Computed values

the gas-phase reaction CoCp(CO) + Si(OH)(CH3)(OSiH3)2 → CoH(OSi(CH3)(OSiH3)2)Cp(CO), second reactant: a molecular model of a silanol beside a methyl; surface modeled: a low-k organosilicate
functional: PW6B95-D3(BJ)//ωB97X-D3(BJ)
remark: not checked against measurements
enthalpy barrier at 298 K with respect to the free reactants on the triplet potential energy surface: 114.1 kJ/mol

gas-phase reaction MoH(NMe2)3 → Mo(NMe2)2 + HNMe2
functional: PBE0-D3(BJ)
remark: not checked against measurements; the saddle lies below the separated products; a ground state's spin is unsure; the products need a change of spin
one-step enthalpy of the transition state relative to the reactants at 298 K: 165.2 kJ/mol
entropy of activation at 298 K and 1 bar (one step): -5 J/(mol K)

gas-phase reaction In(OEt)3 + NH3 → In(NH2)(OEt)2 + EtOH
functional: CCSD(T)//PBE0-D3(BJ)
remark: not checked against measurements; the saddle lies below the separated products; the reactants first form a complex; the barrier from the reactants' complex may be much higher
enthalpy of activation at 298 K (one step, relative to separated reactants): -39.2 kJ/mol

the gas-phase oxygen transfer MoO2(acac)2 + CO → MoO(acac)2 + CO2, acac: acetylacetonate
functional: ωB97M-V//ωB97X-D3(BJ)
remark: this method missed its lab check on activation energies; spin-contaminated
enthalpy of activation at 298 K (singlet pathway, from separated reactants): 131.6 kJ/mol

the gas-phase reaction Si(CH3)3(NHSi(CH3)3) + Si(NH2)(OSiH3)3 → Si(CH3)3(NHSi(OSiH3)3) + Si(CH3)3(NH2), second reactant: a molecular model of an amino group on oxide; surface modeled: silicon oxynitride
functional: PW6B95-D3(BJ)//ωB97X-D3(BJ)
remark: not checked against measurements
enthalpy of activation at 298 K (singlet pathway, from separated reactants): 125.8 kJ/mol

bimolecular gas-phase exchange GeCl4 + SiH3N(CH3)2 → GeCl3N(CH3)2 + SiH3Cl
functional: ωB97M-V//ωB97X-D3(BJ)
remark: not checked against measurements; part of the path wasn't followed, so the barrier may be higher
enthalpy of activation at 298 K (singlet pathway, from separated reactants): 51.4 kJ/mol

the gas-phase silylation Rh(CH2CHCH2)3 + SiH2Cl2 → Rh(CH2CHCH2)2(SiHCl2) + CH3CHCH2
functional: PBE0-D3(BJ)//ωB97X-D3(BJ)
remark: not checked against measurements
enthalpy of activation at 298 K (singlet pathway, from separated reactants): 18.9 kJ/mol

the gas-phase ligand exchange TaCl5 + SiH3N(CH3)2 → Ta(N(CH3)2)Cl4 + SiH3Cl
functional: r2SCAN-D4//ωB97X-D3(BJ)
remark: not checked against measurements
enthalpy of activation at 298 K (singlet pathway, from separated reactants): 16.9 kJ/mol

addition reaction RuOF4 + H2 → RuH(OH)F4 in the gas phase
functional: PW6B95-D3(BJ)//ωB97X-D3(BJ)
remark: not checked against measurements; spin-contaminated
enthalpy of activation at 298 K (singlet pathway, from separated reactants): 201.6 kJ/mol

addition reaction MoO2Br2 + N2H4 → MoO(NH2NH)(OH)Br2 in the gas phase
functional: PBE0-D3(BJ)//ωB97X-D3(BJ)
remark: not checked against measurements
enthalpy of activation at 298 K (singlet pathway, from separated reactants): 46.1 kJ/mol

gas-phase reaction MoO2HI → MoO2 + HI
functional: ωB97M(2)//PBE0-D3(BJ)
remark: not checked against measurements; the saddle lies below the separated products; the products need a change of spin
one-step enthalpy of the transition state relative to the reactants at 298 K: 269.6 kJ/mol

gas-phase oxidative addition of HCl to CuCl to form CuHCl2
functional: CCSD(T)//ωB97X-D3(BJ)
remark: the same calculation in ωB97M-V missed its lab check on activation energies; its basis overbinds saddles with such heavy atoms, so the barrier is probably too low
enthalpy barrier at 298 K with respect to the free reactants on the triplet potential energy surface: 251.1 kJ/mol